{"compound": "tetragonal Fe1 Mn1 Te2", "space_group": "P-4m2, No. 115", "method": "r2SCAN+rVV10", "dE_g/dP [meV/GPa]": -33.7, "computed bandgap volume deformation potential αV [eV]": 0.66, "computed slope of the minimum direct gap vs. ln(V/V0) [eV]": 0.70, "volume scaling exponent of the magnetic moment": 0.20, "bulk modulus B [GPa]": 19.5}
{"compound": "monoclinic Cd2 Cl1 P3", "space_group": "C2/c, No. 15", "method": "r²SCAN", "dE_g/dP [meV/GPa]": 9.8, "computed bandgap volume deformation potential αV [eV]": -0.47, "bulk modulus B [GPa]": 48.1}
{"compound": "demicheleite-(Br) (BiSBr)", "space_group": "Pnma, No. 62", "method": "r2SCAN+rVV10", "dE_g/dP [meV/GPa]": -43.1, "computed bandgap volume deformation potential αV [eV]": 1.07, "computed slope of the minimum direct gap vs. ln(V/V0) [eV]": 0.06, "bulk modulus B [GPa]": 24.7}
{"compound": "orthorhombic Ag2SO4", "space_group": "Fddd", "method": "r²SCAN", "dE_g/dP [meV/GPa]": 7.0, "computed bandgap volume deformation potential αV [eV]": -0.45, "computed slope of the minimum direct gap vs. ln(V/V0) [eV]": -0.64, "bulk modulus B [GPa]": 64.4}
{"compound": "orthorhombic Gd1 O12 Y7", "space_group": "I2_12_12_1, No. 24", "method": "r²SCAN", "dE_g/dP [meV/GPa]": 17.8, "computed bandgap volume deformation potential αV [eV]": -2.64, "computed slope of the minimum direct gap vs. ln(V/V0) [eV]": -3.05, "volume scaling exponent of the magnetic moment": 0.02, "bulk modulus B [GPa]": 148}
{"compound": "orthorhombic Br1 In1", "space_group": "Cmcm, No. 63", "method": "r2SCAN+rVV10", "dE_g/dP [meV/GPa]": -250, "computed bandgap volume deformation potential αV [eV]": 5.31, "computed slope of the minimum direct gap vs. ln(V/V0) [eV]": 3.82, "bulk modulus B [GPa]": 21.2}
{"compound": "orthorhombic Al1 In1 O3", "space_group": "Pnma, No. 62", "method": "r²SCAN", "dE_g/dP [meV/GPa]": 36.1, "computed bandgap volume deformation potential αV [eV]": -7.87, "computed slope of the minimum direct gap vs. ln(V/V0) [eV]": -7.90, "bulk modulus B [GPa]": 218}
{"compound": "monoclinic Cs4 S14 Ti3", "space_group": "C2/c, No. 15", "method": "r2SCAN+rVV10", "dE_g/dP [meV/GPa]": -44.0, "computed bandgap volume deformation potential αV [eV]": 0.92, "computed slope of the minimum direct gap vs. ln(V/V0) [eV]": 0.92, "bulk modulus B [GPa]": 20.9}
{"compound": "tetragonal Al1 In1 Mo1 O6", "space_group": "P4_2nm, No. 102", "method": "r²SCAN", "dE_g/dP [meV/GPa]": 4.4, "computed bandgap volume deformation potential αV [eV]": -0.92, "computed slope of the minimum direct gap vs. ln(V/V0) [eV]": -0.92, "bulk modulus B [GPa]": 210}
{"compound": "orthorhombic Nd3 O7 Ta1", "space_group": "Cmcm, No. 63", "method": "r²SCAN", "remark": "4f levels left out", "dE_g/dP [meV/GPa]": 0.0, "computed bandgap volume deformation potential αV [eV]": 0.00, "computed slope of the minimum direct gap vs. ln(V/V0) [eV]": 0.13, "bulk modulus B [GPa]": 161}
{"compound": "omeiite (OsAs2)", "space_group": "Pnnm", "method": "r²SCAN", "dE_g/dP [meV/GPa]": 5.0, "computed bandgap volume deformation potential αV [eV]": -0.89, "computed slope of the minimum direct gap vs. ln(V/V0) [eV]": -1.41, "bulk modulus B [GPa]": 178}
{"compound": "monoclinic Ag1 As2 Cs4 Cu1", "space_group": "C2/m, No. 12", "method": "r2SCAN+rVV10", "dE_g/dP [meV/GPa]": -72.2, "computed bandgap volume deformation potential αV [eV]": 1.46, "computed slope of the minimum direct gap vs. ln(V/V0) [eV]": 1.10, "bulk modulus B [GPa]": 20.3}